## Ni2SbO5 (space group I4_1/amd, #141)
r²SCAN results
net spin moment: 0.38 μ_B/atom

## LaGdO3 (space group P3m1, #156)
LDA (VWN) results
net spin moment: 1.40 μ_B/atom

## brucite-type H2CoO2, -0.5% isotropic strain within the (0001) plane
r2SCAN+rVV10 results
net spin moment: 0.60 μ_B/atom

## ordered Ba0.5Sr0.5RuO3 (space group P4/mmm, #123), -4.5% biaxial strain parallel to (001), zero out-of-plane strain
PBE results
remark: doubtful
net spin moment: 0.26 μ_B/atom

## MnPtTe2 (space group P-3m1, #164)
r²SCAN results
net spin moment: 0.96 μ_B/atom

## CsRbMnCl4 (space group I4mm), spins alternating (110) planes
r²SCAN results
net spin moment: 0.00 μ_B/atom

## CrMoNi6 (space group Pmm2, #25)
PBEsol results
net spin moment: 0.19 μ_B/atom

## ZrV2P12 (space group C2/c, #15)
PBE results
net spin moment: 0.00 μ_B/atom

## Mg3FeF8 (space group Cmmm, #65), +5.4% shear, axes [010] and [100]
HSE06 results
net spin moment: 0.33 μ_B/atom

## W3VSe8 (space group P3m1, #156)
LDA results
net spin moment: 0.03 μ_B/atom

## NaLuMn6O8 (space group R3)
r²SCAN results
net spin moment: 0.00 μ_B/atom

## RuIrNi (space group P3m1, #156)
r²SCAN results
remark: doubtful
net spin moment: 0.29 μ_B/atom

## VSn2S6, free-standing 2D crystal, biaxially strained in plane by -1%
LDA results
net spin moment: 0.11 μ_B/atom

## TaNiP (space group Pnma, #62)
PBE results
net spin moment: 0.00 μ_B/atom

## MnS2 (space group Pnnm)
r²SCAN results
net spin moment: 0.00 μ_B/atom

## cubic Mn3Ga (space group Fm-3m, #225)
r²SCAN results
remark: not the ground state
net spin moment: 1.51 μ_B/atom
experiment: Mn3Ga (cubic D0_3, Fm-3m): saturation moment per atom 0.133 μB (film, 300 K, on V-buffered MgO, possible atomic disorder)

## ZrCrSb2 (space group P-3m1)
PBEsol results
remark: not the ground state
net spin moment: 0.73 μ_B/atom

## FeTaO4 (space group F222, #22)
r2SCAN+rVV10 results
net spin moment: 0.00 μ_B/atom

## Co3Ag (space group Imm2), +4.5% shear strain between [001] and [010]
PBEsol results
net spin moment: 1.22 μ_B/atom

## Re3Co5 (space group Pmm2), -1.2% biaxial strain in the (010) plane
PBEsol results
net spin moment: 0.59 μ_B/atom

## Os4HgPb (space group P-6m2, #187)
WC results
net spin moment: 0.05 μ_B/atom

## Ni3Co3Al2 (space group P-6m2), on the lattice of Ir3Co3Al2
LDA results
net spin moment: 0.53 μ_B/atom

## LaFeGa2O6 (space group I-42m, #121)
r²SCAN results
net spin moment: 0.50 μ_B/atom

## VPtTe4 (space group P2/m), at 6 GPa
SCAN results
net spin moment: 0.30 μ_B/atom

## Cr2AlNbSe6 (space group R3, #146)
HSE06 results
net spin moment: 0.40 μ_B/atom

## CoIrNiAl (space group Pmmm, #47)
PBE results
net spin moment: 0.37 μ_B/atom

## MnCoPtNi (space group Pmmm, #47)
PW91 results
net spin moment: 1.06 μ_B/atom

## Ni (space group Fm-3m, #225)
rSCAN results
net spin moment: 0.69 μ_B/atom
experiment: saturation moment per atom 0.6 μB (bulk value)

## MnGaAlS4, free-standing 2D crystal
PBEsol results
remark: not the ground state
net spin moment: 0.64 μ_B/atom

## Ti3Cr2Al2C3 (space group R-3m, #166)
PBE results
net spin moment: 0.01 μ_B/atom

## Fe7Co6Ni (space group P2/m, #10), +1% isotropic strain within the (001) plane
PBEsol results
net spin moment: 2.20 μ_B/atom

## InCrO3 (space group R3c), +2% biaxial strain in the (11-20) plane
r²SCAN results
net spin moment: 0.60 μ_B/atom